| Compound | Symmetry | Theory | Result |
|---|---|---|---|
| Sc4Ga5Si2 | P2/m, No. 10 | DFT (r2SCAN) | zz component of the Si electric-field-gradient tensor in its principal axis system -2.10 ×10²¹ V/m²; quadrupole asymmetry parameter for silicon 0.52 |
| Ag5Br4Cl2 | C2/m, No. 12 | r²SCAN+rVV10 | ε_1 at 633 nm 3.3; ε_2 at 633 nm 0.30 |